First-principles data

r²SCAN run on Pt3AgZn2 (P4/mmm), (103) slab, Pt-terminated, with PtAgZn2 beneath finished: outer atoms move out from slab middle (Pt) = -0.11 Å
HSE06 run on orthorhombic Bi2Se3, N_{Se}, Wyckoff 4c, x = 0.22, y = 0.25, z = 0.3 finished: transition level above valence band (+3/+2) = 0.12 eV, transition level below conduction band (+3/+2) = 1.41 eV